As measured, Ag (Fm-3m) has a mean surface energy of 1.13 J/m² (solid-vapor interface).
Q: What does GGA-PBE give for the (111) surface of Ag [Fm3̄m, cubic] (t_film = 7.2 Å)?
A: The surface formation energy is 0.8 J/m2.

Q: What does PBE+D3(BJ) give for the neutral point defect V_S (site 3 of 3) in W₂Mo₂S₃Se₅ [P3m1, trigonal] (vs. pure elements, 36 atoms/cell)?
A: The formation enthalpy is 3.5 eV.

Task: estimate the GGA-PBE result for a slab cut parallel to the (001) plane of In (ca. 13 Å thick, outermost indium exchanged for palladium).
Answer: mean distance to the closest neighbouring atom 2.761 angstrom, vertical distance between the top and bottom atoms 9.074 angstrom and minimum distance d_min from a substitution site to any atom in the rest of the slab 2.673 angstrom

Q: What does PET-OMAD-S (machine-learned potential) give for the neutral point defect V_C (site 3 of 3) in Si₇C₃ [Cm, monoclinic] (Si-rich limit, 30-atom supercell)?
A: The formation enthalpy is -0.9 eV.

Task: estimate the DFT-LDA result for a free-standing 2D crystal of LiSbO₂ [P4mm, tetragonal] (2-layer stack) (remark: doubtful).
Answer: VBM depth below vacuum 4.8 eV

Task: estimate the r²SCAN result for the (0001) surface of rhombohedral In₂O₃ (t_film = 4.8 Å).
Answer: surface formation energy 1.4 J/m2

Q: What does PET-OMat-S (machine-learned potential) give for the (010) surface of ordered PtGe₀.₅Si₀.₅ [P2₁/m, monoclinic] (t_film = 5.5 Å)?
A: The surface formation energy is 1.2 J/m2.

Q: What does r²SCAN give for ordered Sc₀.₅In₀.₅N [P4/mmm, tetragonal]?
A: The formation energy per atom is -1.0 eV per atom.

Q: What does PBE+D3(BJ) give for a free-standing 2D crystal of BiSbI₆ [R3, rhombohedral] (3-layer stack)?
A: The VBM depth below vacuum is 6.1 eV.

Q: What does GGA-PBEsol give for the (111) surface of VZn3 [Pm-3m] (6.5 Å film)?
A: The mean density of states in a window of roughly ±0.2 eV centred on EF is 1.433 states/eV per atom.

Task: estimate the revPBE result for the (010) surface of β-WP₂ (t_film = 11.1 Å).
Answer: mean density of states in a window of roughly ±0.2 eV centred on EF 0.351 states/eV per atom

Task: estimate the BLYP result for the (0001) surface of Cu3Sn [P63/mmc] (8.5 Å film).
Answer: work function Φ 4.0 eV

Task: estimate the GGA-PBEsol result for Hf₆C₅N [C2/m, monoclinic].
Answer: mean density of states in a window of roughly ±0.4 eV centred on EF 0.147 states/eV per atom

Q: What does MACE-MPA-0 (machine-learned potential) give for the point defect In_Zn in Cd₂ZnTe₃ [Cm, monoclinic] (1 of 5 replaced)?
A: The substitution energy E_sub is 0.6 eV.

In experiments on TiSi2 (Fddd), the work function is 3.95 eV.
Task: estimate the DFT-LDA result for the (001) surface of C54-TiSi₂ (t_film = 6.4 Å).
Answer: work function Φ 4.0 eV

Q: What does SCAN give for Al₆P₂As₃Sb [Cm, monoclinic]?
A: The directionally averaged hole effective mass (harmonic mean) is 0.318 m_0.